Crystal  Symmetry  System  Theory  Result
BeCO₂Sc₂  P6₃mc  -  r²SCAN  mass density 3.74 g/cm3; energy relative to the most stable decomposition products 116 meV atom⁻¹; cohesion energy 6.50 eV per atom
Al₂F₇  R3m  -  r²SCAN  mass density 2.75 g/cm3; energy relative to the most stable decomposition products 24 meV atom⁻¹; cohesion energy 4.89 eV per atom
Sr2MgCdSb2Te  R3m  (01-15) surface  r2SCAN+rVV10  surface formation energy 0.48 J m-2
Al₃CoScZr  P3̄m1  -  r²SCAN  largest local moment 1.32 μB; magnetic polarization J 0.09 T; absolute value of the spin polarization at EF 54 %; min(E_non-FM) − EFM 4 meV per magnetic atom
Co₁₄Fe₁₂Ga₄Rb  Cmcm  -  r²SCAN  E_f -0.20 eV per atom
AsAu₂CaTe  P3m1  -  r²SCAN  magnetic moment per atom 0.00 Bohr magnetons per atom
B₆CrY₂  Pbam  (110) slab  r²SCAN  surface formation energy 2.69 J m-2
KN₂Ta  P4/nmm  -  r2SCAN+rVV10  magnetic moment per atom 0.00 Bohr magnetons per atom
Li15Ni2Co15C64O64  R3m  -  r²SCAN  volume 17.1 Å3/atom
GeSnSr  P3m1  -  r2SCAN+rVV10  E_f -0.61 eV per atom
N₆Tb₅Zr  C2/m  dilute O impurity  r²SCAN  enthalpy of solution of O substituting for N -6.79 eV; heat of solution of oxygen on the nitrogen sublattice at the solubility limit 0.15 eV; misfit volume of substitutional oxygen on the nitrogen sublattice -2.0 Å3
Ti6PdZn  F4132  -  r2SCAN+rVV10  E_f -0.24 eV per atom